Calculated properties

r2SCAN predicts that NaBa2IrO6 in Fm-3m has a shear modulus G of 45 GPa and a modulus of elasticity of 115 GPa.
r²SCAN+rVV10 gives Cs2Na in P63/mmc, no. 194 a magnetization M of 0.0 μB per atom.
r2SCAN gives gamma-P3N5 in Imm2, no. 44 a mass density of 3.61 g/cm3, a decomposition energy ΔEd (compound minus competing phases) of 88 meV/atom and a cohesive energy per atom of 4.60 eV/atom. As measured, P3N5 (Imm2) has a density of 3.65 g/cm³ (γ).
r2SCAN gives W6GeSi(001) surface in Pmma, no. 51 a workfunction of 4.5 eV.
r2SCAN predicts that Li2TaGa in P4mm, no. 99 has a site magnetic moment (max.) of 0.22 μB, a saturation magnetisation μ_0M_s of 0.00 T, an absolute value of the spin polarization at EF of 0.00 % and a lowest energy among non-FM spin configurations, referenced to FM of -18.9 meV per magnetic atom.
PBEsol predicts that the (001) surface of LaZr4Ru3Sn in P4/nmm has a workfunction of 2.7 eV.
r²SCAN+rVV10 gives BiIn2O3F3 in P2/c, no. 13 an atomic volume of 14 A^3/atom.
DD-r²SCANH with spin-orbit coupling predicts that Cd3Zn4Al4Se12 in P1, no. 1 has an offset of the lowest direct gap above the band gap computed with DD-r²SCANH of 0.08 eV.
r2SCAN gives orthorhombic perovskite LaYO3 an atomic volume of 15 A^3/atom.
r2SCAN predicts that BaTb2O4 in Pnma has an E_form of -3.6 eV/atom.
r2SCAN predicts that TiB in Immm, no. 71 has an E_form of -0.8 eV/atom. Experiment gives TiB (Pnma) a formation enthalpy of -167.2 kJ/mol (SHS calorimetry).
r2SCAN gives Fe4SiAs2 in I4/mcm a magnetization M of 1.3 μB per atom.
r²SCAN+rVV10 gives Ti16N17(0001) surface in P-6m2, no. 187 a workfunction of 6.9 eV.
r²SCAN+rVV10 predicts that tetragonal CaTiO3(211) surface has an E_surf of 1.5 J/m².
r²SCAN+rVV10 predicts that CaGa15Sb15Te in R3m, no. 160 has a mass density of 5.38 g/cm3, a decomposition energy ΔEd (compound minus competing phases) of 84 meV/atom and a cohesive energy per atom of 3.09 eV/atom.
HSE06 predicts that Ca2Sc2O5 in P-3m1, no. 164 has a computed band gap of 4.9 eV.